First-principles data

1. tetragonal ordered Mg$_{0.5}$Zn$_{0.5}$Ga$_3$ (P4/mmm, #123): r2SCAN reflectance (450 nm) 91 %, reflectance (550 nm) 91 %, reflectance (633 nm) 91 %, reflectance (650 nm) 91 %